L21 TiCo$_2$Sn; PBEsol; net magnetic moment μ 0.5 μ_B/atom; vs expt.: saturation moment per atom 0.482 μB (at 4.2 or 5 K)
MgYNiCu (space group F$\bar{4}$3m); r2SCAN; electronic DOS in a window of about ±0.2 eV centered on the Fermi energy 0.660 states/eV per atom; mean carrier speed at the Fermi energy 5.619 10⁵ m/s; direction-averaged ω$_p$ 5.702 eV; orientationally averaged ρλ figure of merit 9.093 10⁻¹⁶ Ω m²
SrYIr$_4$ (space group F$\bar{4}$3m); r2SCAN; D$_{calc}$ 14.23 g/cm³; mean nearest-neighbour distance 2.845 Å; unit cell dimension a 7.613 Å; mean Sr-site bond distance (CN = 16) 3.192 Å
Sr$_2$N$_2$Cl (space group C2/c), biaxial ε$_∥$ = -3%, (001) plane; LDA; electronic DOS in a window of about ±0.2 eV centered on the Fermi energy 0.450 states/eV per atom
Cu$_2$Sc$_2$STe$_3$ (space group C2); optB88-vdW; cell volume per atom 24 Å^3/atom
CaMg$_2$P$_2$ (space group P$\bar{3}$m1); LDA (remark: without LO-TO splitting); ω$_{max}$(Γ) 341 cm-1
CdSn4Se4Te (space group Imm2), on the lattice of CdZn4Se4Te; HSE06; electronic DOS in a window of about ±0.2 eV centered on the Fermi energy 0.349 states/eV per atom
Hf$_2$ZrAgN (space group P4/mmm); r2SCAN-L; E$_{form}$ -0.7 eV/atom